1. unpassivated, adsorbate-free Si(001) surface, 2×1, reaction Si3H8(g) → Si2H5* + SiH3* (dissociative adsorption; the two halves go to facing atoms of two dimer rows) at whichever two nearby dimer atoms give the lowest path (bare Si and bare Si), 2.36 nm² cell: r2SCAN+rVV10 (remark: this method missed its lab check on barriers; a lower path may exist; a state with two lone dangling bonds may have a lower, spin-polarized form; its electronic state is in doubt) activation energy with respect to the adsorbed reactant 1.08 eV, ETS − E(separated reactants) 0.31 eV, reverse activation barrier Ea(rev) 2.77 eV, overall activation energy, largest rise from any state to a later one 1.08 eV
2. α-cristobalite SiO2(101) terminated by 4.9 non-geminal single silanol groups per nm², reaction O-Hf(OEt)3* + H2O → O-Hf(OH)(OEt)2* + EtOH (co-reactant's ligand exchange; following O-H* + Hf(OEt)4 → O-Hf(OEt)3* + EtOH; the grafted Hf is bonded to one O and one OH of the surface), 1.63 nm² cell: HSE06-D3(BJ)//r2SCAN+rVV10 (remark: r2SCAN+rVV10 missed its lab check on barriers) activation energy with respect to the adsorbed reactant 0.33 eV, ETS − E(separated reactants) -0.46 eV, reverse activation energy from the adsorbed products 0.20 eV, maximum uphill energy along the full pathway through desorption, from any state to any later one 1.20 eV
3. amorphous Si3N4 with surface densities of 4.3 NH2 and 4.3 NH per nm², reaction C5H9O2* + H2O → tBuCOOH + OH* at a full inhibitor layer of pivalic acid (bound by tBuCOOH + NH2* → C5H9O2* + NH3; 3.4 per nm²), 1.16 nm² cell: rev-vdW-DF2//r2SCAN+rVV10 (remark: r2SCAN+rVV10 missed its lab check on layers' densities and losses; a higher saddle may lie on the way; its edge-sharing tetrahedra may be unusually reactive; one patch of a glass that a learned potential made; the slab has a lower form) energy barrier with respect to the adsorbed state 0.97 eV, energy of the transition state with respect to the separated reactants 0.63 eV
4. otherwise unpassivated Si(001)-(2×1), reaction Br* + H* → HBr(g) (recombinative desorption) at the two atoms of one dimer (Ge-Br and Ge-H), 2.36 nm² cell: RPBE//r2SCAN+rVV10 (remark: r2SCAN+rVV10 missed its lab check on barriers; no saddle was found) energy barrier 1.47 eV